Computed values

Formula & Space group & System & Method & e²Qq/h of ¹¹⁵In [MHz] & net unpaired spin inside the atomic Voronoi polyhedron [electrons] \\
\hline
bixbyite In2O3 & Ia-3 & Al on In's site next to N on O's site, charge 0, spin 1/2, on the In site with 6 O at a mean 2.18 Å, about C1 symmetry, nucleus: In with 5 O at 2.11 to 2.22 Å and 1 N at 2.47 Å, 2.47 Å from the atom with the most spin & DD-PBE0 on HSE06 geometries & -151 & 0.019 \\